DFT results

| Compound | Space group | Method | Formation energy [eV/atom] |
|---|---|---|---|
| GaAg3Ba2 | Pmm2 | PET-OMat-S (machine-learned potential) | -0.31 |